Computed values

formula; symmetry; method; calculated electronic band gap [eV]
Sn4TeSeS6; R3m, no. 160; B1WC; 1.06
HfTiVInC; Pmmm, no. 47; HSE06; 0.00